Simulation summary

Task: estimate the DFT (r2SCAN) result for BaMg₃In₉ in C2/m, no. 12.
Answer: absorption cross section per unit volume of a small sphere in water from 400 to 700 nm 7.6 μm²/μm³ and absorption cross section per unit volume of a small sphere in water from 700 to 1350 nm 2.3 μm²/μm³

Q: What does DFT (r2SCAN) give for Y₃Ru₂Ge in P4/mmm, no. 123?
A: The absorption cross section per unit volume of a small sphere in water from 400 to 700 nm is 17 μm²/μm³ and the absorption cross section per unit volume of a small sphere in water from 700 to 1350 nm is 4.9 μm²/μm³.

Q: What does DFT (r2SCAN) give for TiPdCuGa in F4̄3m, no. 216?
A: The absorption cross section per unit volume of a small sphere in water from 400 to 700 nm is 12 μm²/μm³ and the absorption cross section per unit volume of a small sphere in water from 700 to 1350 nm is 5.1 μm²/μm³.

Q: What does DFT (r2SCAN) give for La2Ir4ZnP3 in P-4m2?
A: The absorption cross section per unit volume of a small sphere in water from 400 to 700 nm is 12 μm²/μm³ and the absorption cross section per unit volume of a small sphere in water from 700 to 1350 nm is 5.1 μm²/μm³.

Q: What does DFT (r2SCAN) give for Ni₃Cu₂ in R3̄m, no. 166?
A: The absorption cross section per unit volume of a small sphere in water from 400 to 700 nm is 16 μm²/μm³ and the absorption cross section per unit volume of a small sphere in water from 700 to 1350 nm is 3.3 μm²/μm³.

Q: What does DFT (r2SCAN) give for Y2Rh6B in Fm-3m?
A: The absorption cross section per unit volume of a small sphere in water from 400 to 700 nm is 16 μm²/μm³ and the absorption cross section per unit volume of a small sphere in water from 700 to 1350 nm is 4.7 μm²/μm³.

Task: estimate the DFT (r2SCAN) result for PdAs in Pnma, no. 62.
Answer: absorption cross section per unit volume of a small sphere in water from 400 to 700 nm 19 μm²/μm³ and absorption cross section per unit volume of a small sphere in water from 700 to 1350 nm 3.9 μm²/μm³

Q: What does DFT (r2SCAN) give for YPt₄CuAl₂ in R3̄m, no. 166?
A: The absorption cross section per unit volume of a small sphere in water from 400 to 700 nm is 20 μm²/μm³ and the absorption cross section per unit volume of a small sphere in water from 700 to 1350 nm is 4.0 μm²/μm³.

Task: estimate the DFT (r2SCAN) result for NbWMo₂ in Immm, no. 71.
Answer: absorption cross section per unit volume of a small sphere in water from 400 to 700 nm 10 μm²/μm³ and absorption cross section per unit volume of a small sphere in water from 700 to 1350 nm 3.9 μm²/μm³

Task: estimate the DFT (r2SCAN) result for ErNiGa in Pnma, no. 62.
Answer: absorption cross section per unit volume of a small sphere in water from 400 to 700 nm 19 μm²/μm³ and absorption cross section per unit volume of a small sphere in water from 700 to 1350 nm 5.8 μm²/μm³

Q: What does DFT (r2SCAN) give for BaAg₂ZnGa in Imm2, no. 44?
A: The absorption cross section per unit volume of a small sphere in water from 400 to 700 nm is 25 μm²/μm³ and the absorption cross section per unit volume of a small sphere in water from 700 to 1350 nm is 4.3 μm²/μm³.

Task: estimate the r2SCAN+rVV10 result for TiNbS₄ in C2/m, no. 12.
Answer: absorption cross section per unit volume of a small sphere in water from 400 to 700 nm 18 μm²/μm³ and absorption cross section per unit volume of a small sphere in water from 700 to 1350 nm 7.0 μm²/μm³